compound & symmetry & case & theory & remark & result & expt. \\
\hline
B20 cobalt monogermanide & - & - & r²SCAN & - & crystallographic density D$_x$ 9.05 g/cc; formation energy ΔE$_{cp}$ relative to the most competing phases 84 meV per atom; E$_{coh}$ 4.32 eV per atom; density of states at the Fermi energy 0.25 per eV per atom & CoGe (Ni3Sn4 type, C2/m): density = 8.24 g/cm³ (pycnometric) \\
Mo$_3$WN$_6$ & P6$_3$/mcm, hexagonal & - & r²SCAN & - & cell volume per atom 11 Å³/atom & - \\
ZnMgAs$_2$ & P2$_1$/c, monoclinic & - & HSE06 & - & calculated minimum direct energy gap 1.58 eV; calculated energy gap including spin-orbit interaction 1.25 eV & - \\
Ir$_5$Mn$_3$ & Cmmm, orthorhombic & - & r2SCAN, from the Fermi surface & - & mean plasma energy ħω_p 4.69 eV & - \\
(101) orthorhombic Y$_3$Ge$_5$ surface & - & - & r²SCAN & - & surface energy 0.9 J/m^2 & - \\
SnZn$_2$SiP$_4$ & I$\bar{4}$, tetragonal & - & HSE06 & - & calculated minimum direct energy gap 2.17 eV & - \\
PbCa$_4$O$_5$ & I4, tetragonal & - & HSE06 & - & formation energy from the elements -2.5 eV per atom & - \\
Sn$_{10}$Sr$_7$As$_{12}$ & P2/m, monoclinic & - & r2SCAN+rVV10 & - & net magnetization 0.0 μB per atom & - \\
Ba4TcO6 & P4/mmm & - & r²SCAN & - & cell volume per atom 18 Å³/atom & - \\
ScGdTeO$_6$ & P321, trigonal & - & r²SCAN & the magnetic order is undecided & largest site-resolved magnetic moment 6.85 Bohr magnetons; volume magnetization μ$_{0M}$ 0.70 T; ferromagnetic stabilization energy relative to the lowest competing magnetic order 0.0 meV per magnetic atom & - \\
Mg3In2O6 & C2/m & - & r²SCAN & - & shear modulus 84 GPa; Young's modulus E 208 GPa & - \\
(112) Ga$_2$Pt$_2$Ba$_5$O$_5$ surface & I4/mmm, tetragonal & - & PBEsol & - & surface energy 0.7 J/m^2 & - \\
KSr2LaGe2Se2S6 & P-1 & (010) surface & r2SCAN+rVV10 & - & surface energy 0.5 J/m^2 & - \\
(11$\bar{2}$6) CoFe$_3$Ti$_4$ surface & R$\bar{3}$m, rhombohedral & - & r²SCAN & - & surface energy 2.7 J/m^2 & - \\
Os12P24H & Pm & no spin & r²SCAN & - & cell volume per atom 14 Å³/atom & - \\
cadmium niobate & Ima2, orthorhombic & - & HSE06 & - & calculated minimum direct energy gap 4.00 eV & - \\